| Crystal | Space group | Case | Method | Result | measured |
|---|---|---|---|---|---|
| In3Ga2N4As | R3m | - | r2SCAN meta-GGA | lattice constant a 3.546 Å; lattice constant c 44.08 Å; density 6.381 g/cm³; mean distance to the nearest neighbour 2.086 Å; shortest distance from N to its first shell of neighbours 1.917 Å; longest distance from N to its first shell of neighbours 2.179 Å | - |
| P | R-3m | - | HSE06+D3 | lattice constant a 8.424 Å; lattice constant c 11.18 Å; density 1.796 g/cm³; mean distance to the nearest neighbour 2.177 Å; shortest distance from P to its first shell of neighbours 2.177 Å; longest distance from P to its first shell of neighbours 2.178 Å | P (white (cubic), I-43m): density = 1.82 g/cm³ |
| sodium bismuth tantalum oxide NaBi2TaO6 | R3 | - | r2SCAN meta-GGA | lattice constant a 5.821 Å; lattice constant c 14.64 Å; density 8.323 g/cm³; mean distance to the nearest neighbour 2.088 Å; shortest distance from O to its first shell of neighbours 1.917 Å; longest distance from O to its first shell of neighbours 2.363 Å | - |
| PbHg5Se2Te4 | Cm | 2 GPa | r2SCAN meta-GGA | lattice constant a 14.46 Å; lattice constant b 4.550 Å; lattice constant c 13.10 Å; density 7.827 g/cm³; mean distance to the nearest neighbour 2.721 Å; mean distance from the Pb site to its 4 nearest neighbours 2.991 Å | - |
| Sn7STe6 | R-3m | - | r2SCAN meta-GGA | lattice constant a 4.451 Å; lattice constant c 76.03 Å; density 6.218 g/cm³; mean distance to the nearest neighbour 3.129 Å | - |
| actinium yttrium thallium telluride Ac2YTl3Te6 | C2/m | +1% (010) biaxial strain | HSE06 hybrid DFT | lattice constant a 8.209 Å; lattice constant b 13.97 Å; lattice constant c 8.671 Å; density 6.765 g/cm³; mean distance to the nearest neighbour 3.254 Å; shortest distance from Te to its first shell of neighbours 3.126 Å | - |
| GaBNAs | P-6m2 | 0.5 GPa | r²SCAN+D3(BJ) | lattice constant a 3.273 Å; density 4.458 g/cm³; mean distance to the nearest neighbour 1.890 Å; shortest distance from B to its first shell of neighbours 1.890 Å; longest distance from B to its first shell of neighbours 1.890 Å; change in volume -1.682 % | - |
| silver tantalum chloride AgTaCl6 | R-3 | - | HSE06 hybrid DFT | lattice constant a 6.498 Å; lattice constant c 17.61 Å; density 3.881 g/cm³; mean distance to the nearest neighbour 2.410 Å; shortest distance from Cl to its first shell of neighbours 2.355 Å; longest distance from Cl to its first shell of neighbours 2.355 Å | - |
| LiGe2H3O5 | P1 | - | r2SCAN meta-GGA | lattice constant a 2.994 Å; lattice constant c 7.414 Å; density 2.826 g/cm³; mean distance to the nearest neighbour 1.374 Å | - |
| SrCaTe2 | P4/mmm | - | r2SCAN meta-GGA | lattice constant a 4.640 Å; lattice constant c 6.561 Å; density 4.501 g/cm³; mean distance to the nearest neighbour 3.281 Å | - |
| AuIn3As2Te2 | P-4m2 | 4 GPa | r2SCAN meta-GGA | lattice constant a 4.327 Å; lattice constant c 12.38 Å; density 6.779 g/cm³; mean distance to the nearest neighbour 2.629 Å; shortest distance from In to its first shell of neighbours 2.604 Å; longest distance from In to its first shell of neighbours 2.765 Å | - |
| GaOCl | Pmmn | - | r²SCAN+D3(BJ) | lattice constant a 3.245 Å; lattice constant b 3.727 Å; lattice constant c 7.900 Å; density 4.211 g/cm³; mean distance to the nearest neighbour 2.066 Å; mean distance from Ga to its 6 nearest neighbours 2.113 Å | - |
| AlGeO3 | P-31m | - | r2SCAN meta-GGA | lattice constant a 4.821 Å; lattice constant c 5.785 Å; density 4.209 g/cm³; mean distance to the nearest neighbour 1.805 Å | - |
| scandium indium gallium nitride Sc3In3GaN7 | R3m | - | r2SCAN meta-GGA | lattice constant a 3.208 Å; lattice constant c 54.80 Å; density 6.601 g/cm³; mean distance to the nearest neighbour 2.249 Å | - |
| ordered CaIn0.5Ga0.5N | P4mm | 9 GPa | r2SCAN meta-GGA | lattice constant a 3.490 Å; lattice constant c 7.659 Å; density 5.211 g/cm³; mean distance to the nearest neighbour 2.068 Å; shortest distance from Ca to its first shell of neighbours 2.316 Å; longest distance from Ca to its first shell of neighbours 2.474 Å | - |
| ZrTiN2 | Pmmn | - | r2SCAN meta-GGA | lattice constant a 3.125 Å; lattice constant b 4.448 Å; lattice constant c 6.256 Å; density 6.382 g/cm³; mean distance to the nearest neighbour 2.169 Å | - |
| Si5C3Ge2 | I-4m2 | -0.8% (001) biaxial strain | GGA-PBEsol | lattice constant a 3.305 Å; lattice constant c 25.06 Å; density 3.904 g/cm³; mean distance to the nearest neighbour 2.039 Å; shortest distance from C to its first shell of neighbours 1.929 Å; longest distance from C to its first shell of neighbours 1.947 Å | - |
| PH2F3 | Cmcm | at 1 GPa | HSE06+D3 | lattice constant a 5.630 Å; lattice constant b 7.690 Å; lattice constant c 6.046 Å; density 2.283 g/cm³; mean distance to the nearest neighbour 1.495 Å; shortest distance from H to its first shell of neighbours 1.379 Å | - |
| In2Te | Cmcm | - | r2SCAN meta-GGA | lattice constant a 4.397 Å; lattice constant b 13.14 Å; lattice constant c 6.375 Å; density 6.440 g/cm³; mean distance to the nearest neighbour 3.076 Å; shortest distance from Te to its first shell of neighbours 3.060 Å | In2Te (phase not stated): density = 6.47 g/cm³ |
| MgBeSe2 | Cm | - | r2SCAN meta-GGA | lattice constant a 12.91 Å; lattice constant b 3.875 Å; lattice constant c 6.926 Å; density 3.712 g/cm³; mean distance to the nearest neighbour 2.325 Å; β of the conventional cell 99.02 ° | - |
| intermetallic Y2RuNiZn | Imm2 | +2% (001) biaxial strain | r2SCAN meta-GGA | lattice constant a 4.196 Å; lattice constant b 8.427 Å; lattice constant c 5.506 Å; density 6.874 g/cm³; mean distance to the nearest neighbour 2.623 Å; shortest distance from Zn to its first shell of neighbours 2.554 Å | - |
| intermetallic Hf4RhZn | P4/mmm | +3% (001) biaxial strain | r2SCAN meta-GGA | lattice constant a 3.348 Å; lattice constant c 10.46 Å; density 12.49 g/cm³; mean distance to the nearest neighbour 2.879 Å; shortest distance from Hf to its first shell of neighbours 2.853 Å; longest distance from Hf to its first shell of neighbours 3.546 Å | - |
| rocksalt GaN | - | -2% (111) biaxial strain | HSE06 hybrid DFT | lattice constant a 4.163 Å; density 7.714 g/cm³; mean distance to the nearest neighbour 2.081 Å; shortest distance from Ga to its first shell of neighbours 2.081 Å; longest distance from Ga to its first shell of neighbours 2.081 Å; strain normal to the (111) plane 0.676 % | unstrained GaN (hexagonal, P63mc): density = 6.1 g/cm³ (293 K) |
| ordered In0.25Ga0.5Al0.25Sb | P-42m | +2% (001) biaxial strain | HSE06 hybrid DFT | lattice constant a 6.369 Å; lattice constant c 6.143 Å; density 5.120 g/cm³; mean distance to the nearest neighbour 2.712 Å; shortest distance from Ga to its first shell of neighbours 2.699 Å; longest distance from Ga to its first shell of neighbours 2.699 Å | - |
| ordered Al2Ge0.5Si0.5O5 | Amm2 | - | r2SCAN meta-GGA | lattice constant a 9.267 Å; lattice constant b 3.553 Å; lattice constant c 9.257 Å; density 4.017 g/cm³; mean distance to the nearest neighbour 1.800 Å | - |
| Y2O2Te | I4/mmm | 2.5 GPa | GGA-PBEsol | lattice constant a 3.861 Å; lattice constant c 12.14 Å; density 6.190 g/cm³; mean distance to the nearest neighbour 2.441 Å; shortest distance from O to its first shell of neighbours 2.212 Å; longest distance from O to its first shell of neighbours 2.212 Å | - |
| ordered Rb0.5Na0.5MgAs | P4mm | - | r2SCAN meta-GGA | lattice constant a 4.472 Å; lattice constant c 8.081 Å; density 3.154 g/cm³; mean distance to the nearest neighbour 2.917 Å | - |
| Nb5Mo3 | P4/mmm | at 6 GPa | r2SCAN meta-GGA | lattice constant a 3.204 Å; lattice constant c 12.89 Å; density 9.445 g/cm³; mean distance to the nearest neighbour 2.750 Å; shortest distance from Mo to its first shell of neighbours 2.740 Å; longest distance from Mo to its first shell of neighbours 2.778 Å | - |
| silver fluoride AgF2 | P2_1/c | - | GGA-PBEsol | lattice constant a 3.623 Å; lattice constant b 5.107 Å; lattice constant c 5.842 Å; density 5.399 g/cm³; mean distance to the nearest neighbour 2.074 Å; β of the conventional cell 123.9 ° | AgF2 (Pbca): density = 5.942 g/cm³ (293 K) |
| ordered MoS1.75Te0.25 | R3m | - | GGA-PBEsol | lattice constant a 6.948 Å; lattice constant c 15.92 Å; density 5.508 g/cm³; mean distance to the nearest neighbour 2.415 Å | - |
| lead oxide PbO2 | C2/m | 6 GPa | r2SCAN meta-GGA | lattice constant a 16.28 Å; lattice constant b 3.453 Å; lattice constant c 4.180 Å; density 10.46 g/cm³; mean distance to the nearest neighbour 2.168 Å; shortest distance from Pb to its first shell of neighbours 2.134 Å | PbO2 (plattnerite (rutile type), P42/mnm) at ambient pressure: density = 9.42 g/cm³ |
| Ga2Al2PAs3 | P3m1 | - | r2SCAN meta-GGA | lattice constant a 3.964 Å; lattice constant c 13.05 Å; density 4.198 g/cm³; mean distance to the nearest neighbour 2.422 Å | - |